Within harmonic transition-state theory on rev-vdW-DF2, the reaction CH3* → CH2* + H* on Si-terminated C54-TiSi2(111) (remark: this method missed its lab check on barriers) is found to have a 200 °C forward rate constant, log10(k/s⁻¹) of 4.6, a 300 °C forward rate constant, log10(k/s⁻¹) of 6.0, a 400 °C forward rate constant, log10(k/s⁻¹) of 7.0 and a log10 of the reverse reaction rate per site in s⁻¹ at unit coverages and 300 °C of 8.6. Within harmonic transition-state theory on r2SCAN+rVV10//rev-vdW-DF2, the dissociation of adsorbed HCOOH into adsorbed COOH and H on F-precovered Mo(110) (7.1 F atoms per nm²) (1.12 nm² cell) (remark: the same calculation in rev-vdW-DF2 missed its lab check on clean surfaces' barriers; the layer rearranges into a higher form than its reference, and a lower one may exist; the barrier may be too high, as the path starts above the reactants' lowest state) is found to have a 200 °C forward rate constant, log10(k/s⁻¹) of 9.3, a 300 °C forward rate constant, log10(k/s⁻¹) of 10.0 and a 400 °C forward rate constant, log10(k/s⁻¹) of 10.6. the reaction MoCp2* → Mo(cyclo[CCHCHCHCH])(Cp)* + H* on Si-terminated Mo3Si(110) was studied in harmonic transition-state theory on rev-vdW-DF2 (remark: this method missed its lab check on barriers), where its 200 °C forward rate constant, log10(k/s⁻¹) equals 10.1, its 300 °C forward rate constant, log10(k/s⁻¹) equals 10.7, its 400 °C forward rate constant, log10(k/s⁻¹) equals 11.2 and its log10 of the reverse reaction rate per site in s⁻¹ at unit coverages and 300 °C equals 3.3. Within harmonic transition-state theory on rev-vdW-DF2, NH2NH(a) → NHNH(a) + H(a) on the Rh(211) facet (remark: this method missed its lab check on barriers) is found to have a 200 °C forward rate constant, log10(k/s⁻¹) of 5.4, a 300 °C forward rate constant, log10(k/s⁻¹) of 6.8, a 400 °C forward rate constant, log10(k/s⁻¹) of 7.8 and a log10 of the reverse reaction rate per site in s⁻¹ at unit coverages and 300 °C of 3.1. the reaction TiN* → Ti* + N* on N/Ti-terminated TiN(100) was studied in harmonic transition-state theory on rev-vdW-DF2 (remark: this method missed its lab check on barriers), where its 200 °C forward rate constant, log10(k/s⁻¹) equals -20.2, its 300 °C forward rate constant, log10(k/s⁻¹) equals -14.5, its 400 °C forward rate constant, log10(k/s⁻¹) equals -10.5 and its log10 of the reverse reaction rate per site in s⁻¹ at unit coverages and 300 °C equals 11.4. Within harmonic transition-state theory on r2SCAN+rVV10//rev-vdW-DF2, the reaction Ir(CH2CHCHCH2)(Cp)* → Ir(cyclo[CCHCHCHCH])(CH2CHCHCH2)* + H* on Ir(111) (remark: the same calculation in rev-vdW-DF2 missed its lab check on barriers) is found to have a 200 °C forward rate constant, log10(k/s⁻¹) of 10.7, a 300 °C forward rate constant, log10(k/s⁻¹) of 11.3, a 400 °C forward rate constant, log10(k/s⁻¹) of 11.7, a log10 of the reverse reaction rate per site in s⁻¹ at unit coverages and 300 °C of -20.1 and a log₁₀ of the surface reaction probability per collision from the gas phase at 300 °C of 0.0. the surface reaction (CH3)3CNH2* + O* ⟶ CH3C(CH2)(CH3)NH2* + OH* on the Ru(0001) slab was studied in harmonic transition-state theory on rev-vdW-DF2 (remark: this method missed its lab check on barriers), where its 200 °C forward rate constant per site at unit coverages, log10(k/s⁻¹) equals -1.6, its 300 °C forward rate constant per site at unit coverages, log10(k/s⁻¹) equals 0.8, its 400 °C forward rate constant per site at unit coverages, log10(k/s⁻¹) equals 2.5 and its log10 of the reverse reaction rate per site in s⁻¹ at unit coverages and 300 °C equals 4.6. Within harmonic transition-state theory on optB88-vdW//rev-vdW-DF2, the reaction cyclo[CH(SiCl3)CHCHCHCH]* → cyclo[CH(SiCl2)CHCHCHCH]* + Cl* on Si-terminated CoSi2(111) (remark: the same calculation in rev-vdW-DF2 missed its lab check on barriers) is found to have a 200 °C forward rate constant, log10(k/s⁻¹) of -0.2, a 300 °C forward rate constant, log10(k/s⁻¹) of 2.1, a 400 °C forward rate constant, log10(k/s⁻¹) of 3.7, a log10 of the reverse reaction rate per site in s⁻¹ at unit coverages and 300 °C of -0.6 and a log₁₀ of the surface reaction probability per collision from the gas phase at 300 °C of -8.7. Within harmonic transition-state theory on rev-vdW-DF2, the reaction AlH2I* → AlH2* + I* on Al/Rh-terminated RhAl(110) (remark: this method missed its lab check on barriers; a bond is so stretched that an adsorbate may be little more than its pieces; the barrier may be far too high, as the path may not begin at the reactant's lowest pose; the saddle is mainly another motion than the bond's breaking) is found to have a 200 °C forward rate constant, log10(k/s⁻¹) of 5.3, a 300 °C forward rate constant, log10(k/s⁻¹) of 6.4 and a 400 °C forward rate constant, log10(k/s⁻¹) of 7.2. Within harmonic transition-state theory on RPBE//rev-vdW-DF2, the dissociation of adsorbed CH2C(C)CH to adsorbed CH2CC and CH on N-terminated ε-TaN(10-11) is found to have a 200 °C forward rate constant, log10(k/s⁻¹) of -1.2, a 300 °C forward rate constant, log10(k/s⁻¹) of 1.4, a 400 °C forward rate constant, log10(k/s⁻¹) of 3.2 and a log10 of the reverse reaction rate per site in s⁻¹ at unit coverages and 300 °C of -13.3. Within harmonic transition-state theory on optB88-vdW//rev-vdW-DF2, the reaction SiHCl3* → SiHCl2* + Cl* on Si-terminated tetragonal MoSi2(112) (remark: the same calculation in rev-vdW-DF2 missed its lab check on barriers) is found to have a 200 °C forward rate constant, log10(k/s⁻¹) of 5.8, a 300 °C forward rate constant, log10(k/s⁻¹) of 6.9, a 400 °C forward rate constant, log10(k/s⁻¹) of 7.7, a log10 of the reverse reaction rate per site in s⁻¹ at unit coverages and 300 °C of -4.3 and a log₁₀ of the surface reaction probability per collision from the gas phase at 300 °C of -5.0. Within harmonic transition-state theory on rev-vdW-DF2, the elementary step C2H5* → CH3* + CH2* on θ-CuAl2(001) with Al termination (remark: this method missed its lab check on barriers) is found to have a 200 °C forward rate constant, log10(k/s⁻¹) of -4.3, a 300 °C forward rate constant, log10(k/s⁻¹) of -1.3, a 400 °C forward rate constant, log10(k/s⁻¹) of 0.9 and a log10 of the reverse reaction rate per site in s⁻¹ at unit coverages and 300 °C of -5.9. Within harmonic transition-state theory on optB88-vdW//rev-vdW-DF2, the reaction cyclo[CH(SiCl2)CHCHCHCH]* → (Cp)* + SiCl2* on Si-terminated NiSi2(111) (remark: the same calculation in rev-vdW-DF2 missed its lab check on barriers; a much lower path may exist) is found to have a 200 °C forward rate constant, log10(k/s⁻¹) of -1.9, a 300 °C forward rate constant, log10(k/s⁻¹) of 0.9, a 400 °C forward rate constant, log10(k/s⁻¹) of 2.9 and a log10 of the reverse reaction rate per site in s⁻¹ at unit coverages and 300 °C of 4.5. the reaction C2H2* → 2 CH* on Ru/Si-terminated CsCl-type RuSi(110) was studied in harmonic transition-state theory on rev-vdW-DF2 (remark: this method missed its lab check on barriers), where its 200 °C forward rate constant, log10(k/s⁻¹) equals 1.2, its 300 °C forward rate constant, log10(k/s⁻¹) equals 3.3, its 400 °C forward rate constant, log10(k/s⁻¹) equals 4.8, its log10 of the reverse reaction rate per site in s⁻¹ at unit coverages and 300 °C equals 6.5 and its log₁₀ of the surface reaction probability per collision from the gas phase at 300 °C equals 0.0. dissociation of adsorbed AlH(CH3)2I into Al(CH3)2I* and H* on Al-terminated Al3Ta(110) was studied in harmonic transition-state theory on optB88-vdW//rev-vdW-DF2 (remark: the same calculation in rev-vdW-DF2 missed its lab check on barriers; the saddle is mainly another motion than the bond's breaking), where its 200 °C forward rate constant, log10(k/s⁻¹) equals 3.9, its 300 °C forward rate constant, log10(k/s⁻¹) equals 5.1, its 400 °C forward rate constant, log10(k/s⁻¹) equals 5.9 and its log10 of the reverse reaction rate per site in s⁻¹ at unit coverages and 300 °C equals 7.1. the reaction CH3C* → CH3* + C* on Co/Si-terminated CoSi(100) was studied in harmonic transition-state theory on r2SCAN+rVV10//rev-vdW-DF2 (remark: the same calculation in rev-vdW-DF2 missed its lab check on barriers; the slab's lower magnetic state isn't used), where its 200 °C forward rate constant, log10(k/s⁻¹) equals -9.6, its 300 °C forward rate constant, log10(k/s⁻¹) equals -5.6 and its 400 °C forward rate constant, log10(k/s⁻¹) equals -2.7. CH3N(C)CH2CH(CH2)O(a) → CH3N(C)CH2CHCH2(a) + O(a) on the Ni(111) facet was studied in harmonic transition-state theory on rev-vdW-DF2 (remark: this method missed its lab check on barriers), where its 200 °C forward rate constant, log10(k/s⁻¹) equals 8.8, its 300 °C forward rate constant, log10(k/s⁻¹) equals 9.6, its 400 °C forward rate constant, log10(k/s⁻¹) equals 10.1 and its log10 of the reverse reaction rate per site in s⁻¹ at unit coverages and 300 °C equals 2.6.